Simulation summary

| formula | space group | case | theory | electronic DOS in a window of about ±0.4 eV centered on the Fermi energy [states/eV per atom] |
|---|---|---|---|---|
| As$_{3}$La$_{8}$PtTe$_{4}$ | R$\bar{3}$m, #166 | Br replacing Te (site 1 of 2), 1 out of 8 | HSE03 | 0.548 |
| AlNi$_{3}$TlY | Imma, #74 | - | LAK | 0.776 |